DFT results

At the optB86b-vdW level, CuCoSn<sub>4</sub> in I422 shows an energy of formation of -0.04 eV per atom.
At the PBEsol level, Ti<sub>7</sub>FeN<sub>2</sub> in Fm-3m (remark: not the ground state) shows a volume of 13.6 Å³ per atom.
At the PBEsol level, ZrTiPd<sub>2</sub>Si<sub>4</sub> in Pm ((001) in-plane biaxial strain of +1.5%) shows a volume of 15.3 Å³ per atom.
At the PBEsol level, HfNb<sub>2</sub>Cu in P4/mmm shows a bulk modulus of 155 GPa.